{"compound": "Al2SbTe4", "space_group": "P4/nnc", "system": "calculated at 600 K", "method": "r2SCAN+rVV10", "100 × F_cubic/F_harmonic at classical thermal displacements": 26, "four-phonon scattering as a percentage of all scattering of heat-carrying phonons": 13, "percentage of lattice thermal conductivity from wave-like tunnelling": 15}